Simulation summary

When Na2PaSe3 (space group C2/m) is calculated with r2SCAN+rVV10, the electron density of states mass is 13 m_e, the effective density of conduction states at 300 K is 1.2e+21 per cm³, the distance to the next conduction band of its spin is 0.00 eV, the hole density of states mass is 31 m_e, the effective density of valence states at 300 K is 4.3e+21 per cm³ and the distance to the next valence band of its spin is 1.86 eV. When Li3Pm2TmSe6 (space group C2/m) is calculated with r2SCAN, the electron density of states mass is 1.2 m_e, the effective density of conduction states at 300 K is 3.1e+19 per cm³, the distance to the next conduction band is 0.42 eV, the hole mass is 0.76 m_e, the hole density of states mass is 1.9 m_e and the effective density of valence states at 300 K is 6.5e+19 per cm³. When As1 Au1 F6 (space group F-43m, no. 216) is calculated with r2SCAN, the electron density of states mass is 0.57 m_e, the effective density of conduction states at 300 K is 1.1e+19 per cm³, the distance to the next conduction band is 2.96 eV, the hole mass is 4.8 m_e, the hole density of states mass is 19 m_e and the effective density of valence states at 300 K is 2.1e+21 per cm³. When AgInBr4 (space group P-42c) is calculated with r2SCAN+rVV10, the electron density of states mass is 0.40 m_e, the effective density of conduction states at 300 K is 6.4e+18 per cm³, the distance to the next conduction band is 0.66 eV, the hole mass is 2.6 m_e, the hole density of states mass is 7.5 m_e and the effective density of valence states at 300 K is 5.1e+20 per cm³. When lithium bismuth niobium oxide (LiBi4Nb3O14) (space group C2/c, no. 15) is calculated with r2SCAN, the electron density of states mass is 4.6 m_e, the effective density of conduction states at 300 K is 2.4e+20 per cm³, the distance to the next conduction band is 0.00 eV, the hole mass is 2.1 m_e, the hole density of states mass is 2.9 m_e and the effective density of valence states at 300 K is 1.3e+20 per cm³. We ran r2SCAN+rVV10 on C32H24Br4N8O10Zn (space group P-1) and found that its electron density of states mass is 6.6 m_e, its effective density of conduction states at 300 K is 4.2e+20 per cm³, its distance to the next conduction band is 0.07 eV, its hole mass is 3.7 m_e, its hole density of states mass is 7.3 m_e and its effective density of valence states at 300 K is 4.9e+20 per cm³. When Li2 O16 S5 (space group C2/c, no. 15) is calculated with r2SCAN, the electron density of states mass is 0.99 m_e, the effective density of conduction states at 300 K is 2.5e+19 per cm³, the distance to the next conduction band is 0.36 eV, the hole density of states mass is 30 m_e, the effective density of valence states at 300 K is 4.1e+21 per cm³ and the distance to the next valence band is 0.00 eV. When Ge2 Na2 Se5 (space group Pna2_1, no. 33) is calculated with r2SCAN+rVV10, the electron density of states mass is 0.71 m_e, the effective density of conduction states at 300 K is 1.5e+19 per cm³, the distance to the next conduction band is 0.01 eV, the hole mass is 2.7 m_e, the hole density of states mass is 5.4 m_e and the effective density of valence states at 300 K is 3.2e+20 per cm³. When potassium barium bismuth oxide (KBa3BiO6) (space group R-3c, no. 167) is calculated with r2SCAN, the electron density of states mass is 0.58 m_e, the effective density of conduction states at 300 K is 1.1e+19 per cm³, the distance to the next conduction band is 0.63 eV, the hole mass is 4.7 m_e, the hole density of states mass is 7.4 m_e and the effective density of valence states at 300 K is 5e+20 per cm³. We ran r2SCAN on Ga1 O8 Sb2 Tl1 (space group Cmmm, no. 65) and found that its electron density of states mass is 0.20 m_e, its effective density of conduction states at 300 K is 2.3e+18 per cm³, its distance to the next conduction band is 3.99 eV, its hole mass is 2.0 m_e, its hole density of states mass is 2.0 m_e and its effective density of valence states at 300 K is 7e+19 per cm³. When C26H28CdN4O8 (space group P-1, no. 2) is calculated with r2SCAN+rVV10, the electron density of states mass is 12 m_e, the effective density of conduction states at 300 K is 1.1e+21 per cm³, the distance to the next conduction band is 1.00 eV, the hole mass is 10 m_e, the hole density of states mass is 7.1 m_e and the effective density of valence states at 300 K is 4.7e+20 per cm³. We ran r2SCAN on Ba1 P2 S8 Ti1 (space group P-3, no. 147) and found that its electron density of states mass is 8.2 m_e, its effective density of conduction states at 300 K is 5.9e+20 per cm³, its distance to the next conduction band is 0.00 eV, its hole mass is 1.2 m_e, its hole density of states mass is 1.9 m_e and its effective density of valence states at 300 K is 6.6e+19 per cm³.